PBEsol on HSE06 geometries run on gallium nitride (GaN), v_N–Zn_Ga center, charge +1, spin 1/2, about Cs symmetry, nucleus: Ga with 4 N at 1.93 to 1.98 Å, 3.08 Å from the atom with the most spin, mean of 2 alike (remark: this charge is never the stable one) finished: ⁶⁹Ga quadrupolar coupling constant CQ = 11.0 MHz, ∫(ρ↑ − ρ↓) dV over the atom's Voronoi cell = 0.005 electrons
HSE run on beta-Ga2O3 (C2/m), C on O's site next to Fe on Ga's site, charge +1, spin 2, on the Ga site with 6 O at a mean 2.00 Å and the O site with 3 Ga at a mean 1.87 Å, about Cs symmetry, nucleus: Ga with 3 O at 1.83 to 1.90 Å and 1 C at 1.99 Å, 3.32 Å from the atom with the most spin, mean of 2 alike (remark: may be spin-contaminated) finished: ⁶⁹Ga quadrupolar coupling constant CQ = -29.3 MHz, quadrupole asymmetry parameter = 0.68, ∫(ρ↑ − ρ↓) dV over the atom's Voronoi cell = -0.007 electrons, local s-channel spin population (PAW-sphere projection) = 0.002 electrons, Np↑ − Np↓ in the atom's PAW sphere = -0.001 electrons, d-projected spin magnetization within the atom's PAW sphere = -0.005 electrons